formula; symmetry; method; remark; formation enthalpy [eV per atom]
HfCoPtSi2; I-4m2, No. 119; MACE-MPA-0 (machine-learned potential); -; -0.79
MoIr; P-6m2; DFT-PBE; -; -0.18
In2AlPSb2; Imm2, No. 44; PET-OMAD-S (machine-learned potential); -; -0.12
SiZr3O8; Pmm2, No. 25; DFT-PBEsol; doubtful: it includes the strain energy of another functional's geometry; -3.15